At the r2SCAN level, TiMn2O6 (P-31m) (remark: not the ground state) shows a formation energy of -2.42 eV per atom.
At the LDA level, Cu₄P (I4/m) shows a formation energy of 0.00 eV per atom.
According to r2SCAN, SrCaCdAsP (Cmc2₁) has a formation energy of -1.14 eV per atom.
At the r2SCAN+D3(BJ) level, LuHTeSe (Pm) shows a formation energy of -1.07 eV per atom.
According to HSE06, SrCaS₂O₈ (P3̄m1) has a formation energy of -2.28 eV per atom.
At the r2SCAN level, BaIrAsO6 (P312) shows a formation energy of -1.66 eV per atom.
According to LDA, Sr₂CP₂ClBr (Cm) has a formation energy of -1.17 eV per atom.
At the PET-OMat-S (machine-learned potential) level, Ba₂Mn₄PbGe₃ (Amm2) (remark: doubtful: it relaxed to a cell whose proportions differ from the given one's by over 8%) shows a formation energy of -0.17 eV per atom.
According to PBEsol, InAl₄SbAs₄ (Imm2) has a formation energy of -0.30 eV per atom.
According to PBEsol, zincblende gallium(III) antimonide (F4̄3m) has a formation energy of -0.12 eV per atom. When it is measured, the formation enthalpy is -41.8 kJ/mol (298 K).
At the LDA level, KNaAl₂Si₂ (P4mm) shows a formation energy of -0.12 eV per atom.
At the HSE06 level, Ti₂Co (I4/mcm) shows a formation energy of -0.06 eV per atom.
According to LDA, ZrMoSe₂Te₂ (P3m1) has a formation energy of -0.67 eV per atom.
According to TPSS, SrRu2O6 (P-31m) (remark: doubtful: it includes the strain energy of another functional's geometry) has a formation energy of -1.42 eV per atom.
At the r2SCAN level, Sn4SSeTe2 (Pmm2) shows a formation energy of -0.31 eV per atom.
At the PBEsol level, Hf₃TiN₄ (P4/mmm) shows a formation energy of -1.87 eV per atom.
According to PBEsol, Ag₃Tl₃Te₅Se (Cm) has a formation energy of -0.09 eV per atom.
At the r2SCAN+D3(BJ)-ATM level, InBiTa₂O₈ (P1̄) (remark: doubtful: it includes the strain energy of another functional's geometry) shows a formation energy of -2.52 eV per atom.
According to HSE06, LaPtBiO₆ (P312) has a formation energy of -1.54 eV per atom.
At the HSE06 level, Hf₂Au₃Ag (P4mm) (remark: doubtful: it includes the strain energy of another functional's geometry) shows a formation energy of -0.43 eV per atom.
According to PET-OMat-S (machine-learned potential), Mg₂ZnNi (P4/mmm) has a formation energy of -0.11 eV per atom.
At the r2SCAN level, Nb6MoRh (Cmmm) shows a formation energy of -0.19 eV per atom.
According to r2SCAN+rVV10, HfPt₃S₈ (P3̄m1) has a formation energy of -0.86 eV per atom.
At the WC level, HfTa₂N (P4/nmm) (remark: doubtful: it includes the strain energy of another functional's geometry) shows a formation energy of -1.03 eV per atom.